Calculated properties

Calculations on tetragonal Cs₂MoCl₅ (space group P4/mmm, #123) with DFT (PBEsol) (remark: not the ground state; doubtful: two programs disagree under PBEsol) yield a largest spin moment on one atom of 2.108 μB.
With HSE06 hybrid DFT, we obtain for tetragonal NaAlVO₄ (space group I-4, #82) a largest spin moment on one atom of 0.786 μB.
Calculations on Cs3CuF6 (space group P-1) (at 2 GPa) with HSE06 hybrid DFT yield a largest spin moment on one atom of 1.300 μB.
With HSE06 hybrid DFT, we obtain for Pt3Ni2In (space group P4/mmm) a largest spin moment on one atom of 1.370 μB.
Calculations on ZrMn2O6 (space group P-31m) (at 7.5 GPa) with r2SCAN+rVV10 (remark: not the ground state) yield a largest spin moment on one atom of 2.576 μB.
With HSE06 hybrid DFT, we obtain for rhombohedral CaNi₄O₈ (space group R-3m, #166) a largest spin moment on one atom of 1.697 μB.
Calculations on tetragonal Fr₂MnI₂Cl₄ (space group I4/mmm, #139) ((001) in-plane biaxial strain of +1%, no out-of-plane cell relaxation) with r2SCAN+rVV10 yield a largest spin moment on one atom of 3.496 μB, an energy relative to the unstrained cell of 0.917 meV/atom and a mean in-plane stress, positive in tension of 0.430 GPa.
With HSE06 hybrid DFT, we obtain for rhombohedral EuOH (space group R-3m, #166) ((0001) in-plane biaxial strain of -4.5%, no out-of-plane cell relaxation) a largest spin moment on one atom of 5.925 μB.